Computed values

WC gives HfZrCo2Ni2Si4 [C2/m] a formation enthalpy of -0.82 eV/atom. PBEsol gives tetragonal Ba3SrZr2Sn2O12 [I4mm, #107] a formation enthalpy of -2.84 eV/atom. PBE predicts that rhombohedral MgCdTe2 [R3m, #160] has a formation enthalpy of -0.67 eV/atom. PBE predicts that rhombohedral InGaS3 [R32, #155] has a formation enthalpy of -0.48 eV/atom. LDA gives orthorhombic WMoS4 [Pmma, #51] (remark: doubtful: it includes the strain energy of another functional's geometry) a formation enthalpy of -1.07 eV/atom. optB86b-vdW predicts that PdCuSi2Ge2 [R3m] (remark: doubtful: it includes the strain energy of another functional's geometry) has a formation enthalpy of 0.00 eV/atom. PW91 predicts that orthorhombic HfZrAl6 [Cmcm, #63] (remark: doubtful: it includes the strain energy of another functional's geometry) has a formation enthalpy of -0.44 eV/atom. PBEsol gives monoclinic SnPbGe2 [Pm, #6] a formation enthalpy of 0.19 eV/atom. SCAN gives Cd2PCl [P3m1] (remark: doubtful: it includes the strain energy of another functional's geometry) a formation enthalpy of -0.48 eV/atom. PBE+D3(BJ) predicts that trigonal Sn2GeS3Se3 [P31m, #157] has a formation enthalpy of -0.36 eV/atom. PBE+D3(BJ) gives a sheet of BiSbTe3 [P21/m] (1 layer) a formation enthalpy of -0.08 eV/atom. MACE-MPA-0+D3(BJ) (machine-learned potential) gives rhombohedral ScGaO3 [R-3, #148] a formation enthalpy of -2.85 eV/atom.